Simulation summary

At the DFT (r2SCAN) level, CoN$_4$Sc$_2$V (No. 2) shows a crystal density of 5.37 g/cc, an energy relative to competing phases of 99 meV per atom and a cohesive energy per atom of 5.91 eV per atom.